Lu5Y5Pt8Cu2Sn2Sb8 (I-4) was studied in r2SCAN, where its ΔE_f equals -1.2 eV atom⁻¹.

Sn2SbAs3 (Immm) was studied in LDA, where its ΔE_f equals 0.0 eV atom⁻¹.

Within r2SCAN+rVV10, ordered Hf0.875Zr0.125O2 (P1) is found to have a ΔE_f of -3.8 eV atom⁻¹.

Ni2MnCl6 (P-3m1) was studied in r2SCAN+U+rVV10, where its ΔE_f equals -1.2 eV atom⁻¹.

Within r2SCANh, Ba2Ti2NF9 (P2) is found to have a ΔE_f of -3.8 eV atom⁻¹.

Within r2SCAN+rVV10, CsAu2 (Immm) is found to have a ΔE_f of -0.2 eV atom⁻¹.

Within r2SCAN, ordered PbTe0.5S0.5 (Pmn21) is found to have a ΔE_f of -0.5 eV atom⁻¹.

Within r2SCAN+rVV10, Bi14O14(TeO3)4Te3 (Fmm2) is found to have a ΔE_f of -1.2 eV atom⁻¹.

CuGaGeSiAs4 (I-4) was studied in r2SCAN, where its ΔE_f equals -0.2 eV atom⁻¹.

zirconium diselenide (Fd-3m) was studied in r2SCAN+rVV10, where its ΔE_f equals -1.6 eV atom⁻¹.

CoAlO3 (R-3) was studied in r2SCAN+U, where its ΔE_f equals -2.3 eV atom⁻¹.

La6Ni6P16S (I-43m) was studied in r2SCAN, where its ΔE_f equals -1.1 eV atom⁻¹.